DFT results

[Boltzmann equation in r2SCAN+D4] PtHfSe2S2 (R-3m, No. 166): isotropic average of the lattice thermal conductivity tensor at 300 K (Boltzmann transport, r2SCAN meta-GGA) = 25.98 W/(m K)
[Boltzmann equation in r2SCAN] TiGe2O6 (P4_2/mnm, No. 136), temperature: 300, grain: 20: isotropic average of the lattice thermal conductivity tensor at 300 K (Boltzmann transport, r2SCAN meta-GGA) = 17.17 W/(m K), lowest principal lattice thermal conductivity at 300 K from the phonon Boltzmann equation with r2SCAN force constants = 15.84 W/(m K), ratio of maximum to minimum directional lattice thermal conductivity at 300 K from the Boltzmann transport equation with the r2SCAN functional = 1.25, mean phonon Γ/ω at 300 K (r2SCAN BTE) = 1.7 %, wave-like tunneling fraction of the lattice thermal conductivity at 300 K from the Boltzmann transport equation with r2SCAN = 4 %, lattice contribution to the thermal conductivity κ_lat (300 K, 20 nm grains, r2SCAN) = 6.8 W/(m K)
[Boltzmann equation in r2SCAN+rVV10] Tb4MgO4Cl6 (P-3m1, No. 164), temperature: 300: isotropic average of the lattice thermal conductivity tensor at 300 K (Boltzmann transport, r2SCAN meta-GGA) = 10.24 W/(m K), lowest principal lattice thermal conductivity at 300 K from the phonon Boltzmann equation with r2SCAN force constants = 0.67 W/(m K), ratio of maximum to minimum directional lattice thermal conductivity at 300 K from the Boltzmann transport equation with the r2SCAN functional = 22.43, mean phonon Γ/ω at 300 K (r2SCAN BTE) = 1.6 %, wave-like tunneling fraction of the lattice thermal conductivity at 300 K from the Boltzmann transport equation with r2SCAN = 1 %
[Boltzmann equation in r2SCAN+rVV10] RbAgZnTe2 (P2_1/c, No. 14), temperature: 300: isotropic average of the lattice thermal conductivity tensor at 300 K (Boltzmann transport, r2SCAN meta-GGA) = 0.49 W/(m K), lowest principal lattice thermal conductivity at 300 K from the phonon Boltzmann equation with r2SCAN force constants = 0.42 W/(m K), ratio of maximum to minimum directional lattice thermal conductivity at 300 K from the Boltzmann transport equation with the r2SCAN functional = 1.30, mean relative phonon linewidth at 300 K (dispersion-corrected r2SCAN) = 5.5 %, wave-like tunneling fraction of the lattice thermal conductivity at 300 K from r2SCAN with van der Waals corrections = 33 %
[Boltzmann equation in r2SCAN+rVV10] pyrite-type CdSe2, temperature: 300, grain: 50: isotropic average of the lattice thermal conductivity tensor at 300 K (Boltzmann transport, r2SCAN meta-GGA) = 1.70 W/(m K), lowest principal lattice thermal conductivity at 300 K from the phonon Boltzmann equation with r2SCAN force constants = 1.70 W/(m K), ratio of maximum to minimum directional lattice thermal conductivity at 300 K from the Boltzmann transport equation with the r2SCAN functional = 1.00, mean phonon Γ/ω at 300 K (r2SCAN BTE) = 4.6 %, wave-like tunneling fraction of the lattice thermal conductivity at 300 K from the Boltzmann transport equation with r2SCAN = 13 %, lattice part of the thermal conductivity at 50 nm grain size and 300 K calculated with dispersion-inclusive r²SCAN = 1.1 W/(m K)
[Boltzmann equation in r2SCAN+rVV10] lutetium oxide iodide (LuOI) (R-3m, No. 166), temperature: 300: isotropic average of the lattice thermal conductivity tensor at 300 K (Boltzmann transport, r2SCAN meta-GGA) = 9.22 W/(m K), lowest principal lattice thermal conductivity at 300 K from the phonon Boltzmann equation with r2SCAN force constants = 1.29 W/(m K), r2SCAN+rVV10 anisotropy ratio (max/min) of the lattice thermal conductivity at 300 K = 10.2, mean relative phonon linewidth at 300 K (dispersion-corrected r2SCAN) = 1.2 %, wave-like tunneling fraction of the lattice thermal conductivity at 300 K from the Boltzmann transport equation with r2SCAN = 1 %
[Boltzmann equation in r2SCAN] YScS3 (Pnma, No. 62): isotropic average of the lattice thermal conductivity tensor at 300 K (Boltzmann transport, r2SCAN meta-GGA) = 2.15 W/(m K), ratio of maximum to minimum directional lattice thermal conductivity at 300 K from the Boltzmann transport equation with the r2SCAN functional = 1.17, lowest principal lattice thermal conductivity at 300 K from the phonon Boltzmann equation with r2SCAN force constants = 1.99 W/(m K)
[Boltzmann equation in r2SCAN] LiCu2VS4 (P-42m, No. 111), temperature: 300: isotropic average of the lattice thermal conductivity tensor at 300 K (Boltzmann transport, r2SCAN meta-GGA) = 5.73 W/(m K), mean phonon Γ/ω at 300 K (r2SCAN BTE) = 2.4 %, wave-like tunneling fraction of the lattice thermal conductivity at 300 K from the Boltzmann transport equation with r2SCAN = 3 %
[Boltzmann equation in r2SCAN] Be2VN3 (Cmc2_1, No. 36), temperature: 300, grain: 20: isotropic average of the lattice thermal conductivity tensor at 300 K (Boltzmann transport, r2SCAN meta-GGA) = 56.22 W/(m K), lowest principal lattice thermal conductivity at 300 K from the phonon Boltzmann equation with r2SCAN force constants = 54.11 W/(m K), ratio of maximum to minimum directional lattice thermal conductivity at 300 K from the Boltzmann transport equation with the r2SCAN functional = 1.08, mean phonon Γ/ω at 300 K (r2SCAN BTE) = 0.4 %, wave-like tunneling fraction of the lattice thermal conductivity at 300 K from the Boltzmann transport equation with r2SCAN = 0.0 %, lattice contribution to the thermal conductivity κ_lat (300 K, 20 nm grains, r2SCAN) = 13.3 W/(m K)
[Boltzmann equation in r2SCAN] Si3P2 (C2/m, No. 12), temperature: 300: isotropic average of the lattice thermal conductivity tensor at 300 K (Boltzmann transport, r2SCAN meta-GGA) = 40.78 W/(m K)
[Boltzmann equation in r2SCAN] BaB2S4 (P4/nbm, No. 125), temperature: 300: isotropic average of the lattice thermal conductivity tensor at 300 K (Boltzmann transport, r2SCAN meta-GGA) = 8.33 W/(m K), κ_lat along the lowest-conductivity axis (T = 300 K, r²SCAN) = 3.13 W/(m K), κph anisotropy (most conductive over least conductive direction) at T = 300 K in r2SCAN = 6.0, average frequency-normalised phonon broadening at 300 K at the r2SCAN level = 1.6 %, wave-like tunneling fraction of the lattice thermal conductivity at 300 K from the Boltzmann transport equation with r2SCAN = 2 %
[Boltzmann equation in r2SCAN] NaZn2ScS4 (P-3m1), temperature: 300: isotropic average of the lattice thermal conductivity tensor at 300 K (Boltzmann transport, r2SCAN meta-GGA) = 5.61 W/(m K)